First-principles data

compound  space group  system  functional  remark  calculated smallest direct gap [eV]
InAl₃N₄  P3m1, trigonal  at 8 gigapascals  r²SCAN+D3(BJ)-ATM  -  1.928
ScGa₃O₆  R3, rhombohedral  using the AlGa₃O₆ cell parameters  r2SCAN  -  5.167
NaO  P-62m, hexagonal  (11-20)-plane biaxial strain: -1.6%  PBE  -  2.266
CaCo₂SnO₆  R32, rhombohedral  at 9 gigapascals  LDA  doubtful: the gap is so narrow that the bands may be crossed or inverted  0.210
W₂MoSi₆  C222, orthorhombic  (001)-plane biaxial strain: +2%  HSE06  -  0.802
Mg₂ZnO₃  P3m1, trigonal  P3m1-ordered, unlike-pair fraction 33%  LDA  -  2.058
GeSi₃O₈  C2/m, monoclinic  (100)-plane biaxial strain: +0.5%  HSE06@PBE  -  5.814
CaSnNCl  R3m, rhombohedral  using the PbSnNCl cell parameters  PBEsol  -  1.535